DFT results

Formula  Symmetry  Theory  Result
CeAcSbO$_{2}$  I4mm  r2SCAN  O 2p orbital occupancy per atom 4.6; occupied O 2p band center relative to the Fermi level -4.38 eV
C28H30MnN6O8S2  P-1  r²SCAN+rVV10  S quadrupolar coupling magnitude 35.1 MHz; highest-frequency S NQR line 17.6 MHz
MgWO$_{4}$  Pbcn  r2SCAN  second-order elastic constant C$_{44}$ 75.4 GPa; second-order elastic constant C$_{55}$ 87.0 GPa; second-order elastic constant C$_{66}$ 52.4 GPa
C$_{5}$H$_{6}$O$_{4}$S$_{3}$  C2/c  r²SCAN+rVV10  electron effective mass along b 1.4 mₑ; conduction-band effective mass along c 2.7 mₑ